First-principles data

Calculations on the reaction O-H* + HfI4 → O-HfI3* + HI at a full inhibitor layer of butylphosphonic acid (bound by BuPO3H2 + OH* → PC4H10O3* + H2O; 3.4 per nm²), less one molecule per cell, on amorphous SiO2 with 4.1 OH per nm² (1.45 nm² cell, gas at 10 Pa) with transition-state theory on optB88-vdW//r2SCAN+rVV10 (remark: not checked against measurements; an unconfirmed saddle; one patch of a glass that a learned potential made; the slab has a lower form; with estimated vibrations) yield a log10 of the rate constant from the adsorbed state in s⁻¹ at 250 °C of -1.0.